formula  space group  system  theory  remark  result  experimental value
isolated slab with 8 metal-atom layers built from bulk ferroelectric Pca21 HfO<sub>2</sub> in the (111) orientation  -  polar axis c, with 1 × (F⁻ added on the positive face and O replaced by F on the negative face) per 45 Å² cell  one-shot HSE06 on r2SCAN+rVV10 orbitals and geometries  not checked against measurements  surface energy (mean of both faces, relative to the crystal and free HF and H2O at 0 K) 0.79 J/m2; energy relative to the bulk monoclinic (P21/c) phase and free HF and H2O at 0 K 209.4 meV per cation; energy of the crystal that it was cut from relative to the bulk monoclinic (P21/c) phase 71.9 meV per cation; energy change from the bare film (per pair of charges put on the faces, taking up HF and giving off H2O, negative if favorable) -3.750 eV; change in ionisation energy from the bare film (from the bulk band edge, mean of both faces) 0.20 eV  -
a free-standing (001) film of 6 cation layers cut from monoclinic (P21/c) ZrO2  -  with 1 × (O replaced by 2 F) on each face per 27 Å² cell  LDA on r2SCAN+rVV10 geometries  not checked against measurements  surface energy (mean of both faces, relative to the crystal and free HF and H2O at 0 K) 0.03 J/m2; energy relative to the bulk monoclinic (P21/c) phase and free HF and H2O at 0 K 8.2 meV per cation; energy change from the bare film (per O replaced by 2 F, taking up HF and giving off H2O, negative if favorable) -3.033 eV; magnitude of the difference between its faces' vacuum levels 0.00 eV  -
NiSi2  Fm-3m  (111) surface, outer planes as cut: Si/Ni/Si/Si at depths of 0.0/0.8/1.6/3.1 Å  r2SCAN+rVV10//rev-vdW-DF2  not checked against measurements  surface energy 1.38 J/m2  -
a free-standing (010) film of 12 cation layers cut from polar orthorhombic (Pca21) Hf0.5Zr0.5O2  -  polar axis c, Hf and Zr in alternate planes, bare  r2SCAN on r2SCAN+rVV10 geometries  not checked against measurements  surface energy (mean of both faces) 1.96 J/m2; energy relative to the bulk monoclinic (P21/c) phase 325.7 meV per cation; energy of the crystal that it was cut from relative to the bulk monoclinic (P21/c) phase 54.6 meV per cation; magnitude of the difference between its faces' vacuum levels 0.00 eV  -
a free-standing (100) film of 6 cation layers cut from anatase (I41/amd) TiO2  -  bare  PBEsol on r2SCAN+rVV10 geometries  not checked against measurements  surface energy (mean of both faces) 0.67 J/m2; magnitude of the difference between its faces' vacuum levels 0.00 eV  -
a free-standing (10-10) film of 4 cation layers cut from wurtzite (P63mc) AlN  -  bare  HSE06 on r2SCAN+rVV10 geometries  not checked against measurements  surface energy (mean of both faces) 2.36 J/m2; energy relative to the bulk wurtzite (P63mc) phase 566.6 meV per cation; magnitude of the difference between its faces' vacuum levels 0.01 eV  -
Mo  Im-3m  (311) surface, unreconstructed, vicinal to (211)  LDA on rescaled PBEsol geometries  not checked against measurements  surface energy 3.56 J/m2  Mo (bcc, Im-3m): mean surface energy = 2.2 J/m²
isolated slab of 8 cation layers cleaved from bulk α-Al<sub>2</sub>O<sub>3</sub> (corundum, R-3c) along the (0001) plane  -  indexed on a 4.8 × 4.8 × 13.0 Å cell, with 1 HCl taken up on each face per 20 Å² cell  PBEsol on r2SCAN+rVV10 geometries  not checked against measurements  surface energy (mean of both faces, relative to the crystal and free HCl at 0 K) 0.38 J/m2; energy relative to the bulk α (corundum, R-3c) phase and free HCl at 0 K 57.3 meV per cation; energy change from the bare film (per HCl taken up, negative if favorable) -1.801 eV  -